formula & space group & theory & elastic Debye temperature [K] \\
\hline
InAl4As4Sb & Imm2 & MACE-MPA-0 (machine-learned potential) & 293.5 \\
Li1 Sb1 Se2 & R3̄m & PBE+D3 & 267.6 \\